Cd2ZnSe2S (Cmc2_1) / AMSET (on r²SCAN's bands) / electron mobility in the cell: 345.0 cm²/(V s) / hole mobility (μh) of the cell's absorber: 19.2 cm²/(V s)
NaSi2N3 (Cmc2_1) / AMSET (on r²SCAN's bands) / electron mobility in the cell: 262.5 cm²/(V s) / hole mobility (μh) of the cell's absorber: 24.7 cm²/(V s)